First-principles data

HfTiGeSiO8 (Pm)
functional: MACE-MPA-0 (machine-learned potential)
bulk modulus B0: 212 GPa

W2Cr5 (C2/m)
functional: SevenNet-0 (machine-learned potential)
remark: without LO-TO splitting
top zone-centre optical mode: 248 cm-1

Ta4NbWCN5 (Pm)
functional: GGA-PBE
average DOS within approximately ±0.4 eV of the Fermi level: 0.146 states/eV per atom
ΔE_mix vs. Pm Ta4Nb2CN5 and Pm Ta4W2CN5: -37.36 meV atom⁻¹

potassium gold(III) chloride (KAuCl4) (I4/mcm), (100) face, film 10.6 angstroms in thickness
functional: HSE06@PBE
calculated Eg (direct): 2.927 eV

indium monosulfide (InS) (P-6m2), neutral S_i defect, cell size N_atoms = 32
functional: PBE+D3(BJ)
calculated largest Eg near the Fermi energy: 0.604 eV
calculated HOMO-LUMO gap: 0.604 eV
lab value: undoped InS (β, orthorhombic, Pnnm): band gap 2.07 eV (indirect)

(11-20) InGaNAs surface (R3m), film 7.4 angstroms in thickness
functional: PBE+D3
ionization energy: 4.50 eV

(11-20) Si3C surface (R3m), film 16.5 angstroms in thickness
functional: GGA-PBEsol
average nearest-neighbour interatomic distance: 2.002 Å
slab thickness between the outermost nuclei: 16.56 Å
separation of the closest pair of atoms: 1.821 Å

CdZn3SeSTe2 (Cm)
functional: PBE+D3(BJ)
electron band mass: 0.09 m_0

GeSiO4 (Pc), neutral Ge-on-Si antisite, 24-atom cell
functional: LDA
mean outward NN displacement Δr around the defect: 0.117 Å
displacement d_max of the most displaced host atom: 0.150 Å

ditungsten boride (W2B) (I4/mcm)
functional: GGA-PBEsol
average DOS within approximately ±0.4 eV of the Fermi level: 0.549 states/eV per atom

ordered Si0.375Ge0.625 (P1)
functional: optB86b-vdW
volume: 20.5 Å³/atom

(010) Sr3P4 surface (Fdd2), film 12.9 angstroms in thickness
functional: HSE
ionization energy: 3.60 eV

Mg3Zn2O5 (C2/m), Cu substituting for Zn, 1 in 6
functional: GGA-PBE
lattice parameter a: 10.05 Å
unit-cell parameter b: 3.046 Å
cell length c: 7.420 Å
⟨dNN⟩ (dopant site, 6-fold coordination): 2.163 Å
volumetric strain based on volume per atom: -0.149 %

Mg2AsI (R3m), (11-20) surface, 8.8 Å film
functional: HSE06@PBE
electron affinity (EA): 3.47 eV

Li3TlTe3 (Pm-3m)
functional: MACE-MPA-0 (machine-learned potential)
formation energy: -0.55 eV/atom

YScInN3 (Imm2), (010) surface, 7.0 Å film
functional: LDA
calculated Eg (direct): 1.312 eV

C15 CaAl2 (Fd-3m), neutral V_Ca defect, cell size N_atoms = 24
functional: r²SCAN
mean outward NN displacement Δr around the defect: -0.015 Å
displacement d_max of the most displaced host atom: 0.201 Å

(010) Zn4S2SeTe surface (Cm), film 8.1 angstroms in thickness
functional: HSE06@PBE
electron affinity (EA): 3.43 eV

(11-20) InBNSb surface (R3m), film 7.2 angstroms in thickness
functional: LDA
calculated band gap: 0.00 eV

ordered In0.5Al0.5N (P3m1)
functional: GW (G0W0@PBE)
calculated band gap: 1.51 eV
lab value: In0.5Al0.5N (alloy, wurtzite, P63mc): optical gap 2.56 eV (film, sputtered on sapphire, degenerate n-type 10^20-10^21 cm-3, Burstein-Moss shifted)

Sn2SiGeSe6S2, free-standing 2D crystal
functional: GGA-PBE
ionization energy: 5.93 eV

Ta2O5 (Cmmm), Cl substituting for O (site 3 of 3), 1 in 20
functional: SevenNet-0 (machine-learned potential)
substitution energy E_sub: 2.79 eV

BaIn2SiGe (I4mm)
functional: PET-OMat-S (machine-learned potential)
formation energy: -0.22 eV/atom

ScNbSi2 (Pmc21), (010) surface, 10.4 Å film
functional: GGA-PBE
average DOS within approximately ±0.2 eV of the Fermi level: 0.711 states/eV per atom

In4P2AsSb (R3m), Al substituting for In (next to 3 P and 1 Sb), 1 in 16
functional: GGA-PBE
lattice parameter a: 4.348 Å
cell length c: 42.83 Å
⟨dNN⟩ (dopant site, 4-fold coordination): 2.549 Å
volumetric strain based on volume per atom: -1.361 %

(110) chalcopyrite BeSnP2 surface, film 9.5 angstroms in thickness
functional: GGA-PBE
remark: doubtful: it includes the strain energy of another functional's geometry
surface energy: 0.95 J m⁻²

InSbSe3 (R3m)
functional: LDA
remark: doubtful: the gap is so narrow that the bands may be inverted
harmonic mean of the directional hole effective masses: 0.302 m_0

(001) MoPt2-type VPt2 surface, film 4.2 angstroms in thickness
functional: GGA-PBE
average DOS within approximately ±0.2 eV of the Fermi level: 1.884 states/eV per atom

MgSbS3, free-standing 2D crystal
functional: GGA-PBE
ionization energy: 6.36 eV

(110) CsRbGeF6 surface (F-43m), film 6.4 angstroms in thickness
functional: LDA
ionization energy: 8.29 eV

(110) ordered Hf0.5Ti0.5O2 surface (C2/m), film 10.9 angstroms in thickness
functional: PBE+U
electron affinity (EA): 3.51 eV

Sc4Ga3AlN8 (Cm)
functional: WC
remark: doubtful
electron band mass: 0.36 m_0